hybrid DFT (HSE06) run on BiInSe₂Te (space group R3m), 2D slab, 1L finished: ionisation energy = 5.67 eV
DFT (PBE) run on SnSi3O8 (space group C2/m), Ge substituting for Si (site 1 of 2), 1 in 9 (remark: doubtful) finished: substitutional energy = 3.03 eV
DFT (r2SCAN) run on alpha-quartz silica (space group P3₁21), (0001) slab, film 9.2 angstroms in thickness finished: conduction band minimum below the vacuum level = 4.56 eV; vs experiment: SiO2 (amorphous): electron affinity 0.9 eV (300 K, approximate)
WC run on SrHg (space group Pm3̄m), Ag dopant on a Hg site, site fraction 1/16 (remark: doubtful: it includes the strain energy of another functional's geometry) finished: substitutional energy = 0.29 eV
AM05 run on lanthanum hexaboride (space group Pm3̄m), Zr dopant on a La site, site fraction 1/4 finished: N(E) within ~0.4 eV of E_F = 0.146 states/eV per atom
DFT-LDA run on Ba2IrO4 (space group I4/mmm), (001) surface, 19.6 Å film finished: mean NN distance = 2.184 Å, vertical distance between the film's topmost and bottommost nuclei = 17.12 Å, shortest nearest-neighbor distance = 1.981 Å
DFT (PBEsol) run on ordered Hf₂.₅Ti₀.₅CrN₄ (space group I4/mmm) finished: atomic volume = 10.6 Å³/atom
vdW-DF-C09 run on rock salt manganese(II) oxide (space group Fm3̄m), (001) slab, film 8.7 angstroms in thickness (remark: not the ground state) finished: magnetization M = 2.35 Bohr magnetons per atom